Calculated properties

Compound  Symmetry  System  Method  Remark  Result
VS₂  -  ultrathin sheet, in-plane ε_xx = ε_yy = +1.2%  r²SCAN  -  spin polarization near E_F -11.08 %
Pd₆FeMn  #225  -  LDA  doubtful  spin polarization near E_F -11.83 %
Ni₅CuFe₂  #47  -  PBE  -  spin polarization near E_F -53.62 %; maximum spin magnetic moment on a single atom 2.919 μB
Al₄AgMn  #139  -  PBE  doubtful  spin polarization near E_F 48.22 %
Co₄Mn₂SiSb  #166  -  LDA  doubtful  spin polarization near E_F -26.95 %
SnCdCu₂O₄  #164  (0001) in-plane biaxial strain of -0.75%  LDA  -  spin polarization near E_F -22.40 %; maximum spin magnetic moment on a single atom 0.140 μB
CuMnP  #62  -  LDA  -  spin polarization near E_F -32.54 %; maximum spin magnetic moment on a single atom 1.115 μB
CeLaH₆  #166  (11-20) in-plane biaxial strain of +3%  PBE  -  spin polarization near E_F 98.95 %; maximum spin magnetic moment on a single atom 0.951 μB; energy relative to the unstrained structure 9.715 meV/atom; average of the two in-plane principal stresses (tension taken as positive) 5.044 GPa